* C<sub>2</sub>H<sub>6</sub>Zn (P2<sub>1</sub>/c), at 8 GPa: MACE-MPA-0+D3(BJ) (machine-learned potential) (remark: doubtful: it relaxed to a cell whose proportions differ from the given one's by over 8%; without LO-TO splitting) ω<sub>max</sub>(Γ) 3070 cm-1